{"compound": "α-cristobalite SiO2(101) surface with a single-silanol density of 4.9 nm⁻²", "system": "reaction O-WF5* + AlMe3 → O-WMeF4* + AlMe2F (ligand swap with a co-reactant; following O-H* + WF6 → O-WF5* + HF; the grafted W is bonded to one O of the surface), 1.63 nm² cell", "method": "RPBE//r²SCAN+rVV10", "remark": "not checked against measurements", "precursor-state adsorption energy before reaction (negative = bound) [eV]": -0.04, "energy of reaction between isolated reactants and isolated products [eV]": -0.22, "reaction energy ΔE, separated reactants → adsorbed products (before desorption) [eV]": 0.55, "ΔE_des of the gaseous product [eV]": -0.77}